According to MVS, C₁₀H₂₄Cu₂N₄O₈ in P1̄ (remark: not the ground state; doubtful) has a harmonic average of the effective mass of holes over crystal directions of 4.019 m0. At the SCAN+rVV10 level, C₅₆H₆₂Ge₂ in P1̄ shows a harmonic average of the effective mass of holes over crystal directions of 0.833 m0. At the r²SCAN level, LiAcFeH₆ in P3m1 (-1% [0001] uniaxial strain) (remark: doubtful) shows a harmonic average of the effective mass of holes over crystal directions of 7.201 m0. According to r2SCAN+D3(BJ), SiCl₂F₃I in Cmce (P = 0.5 GPa) has a harmonic average of the effective mass of holes over crystal directions of 1.298 m0.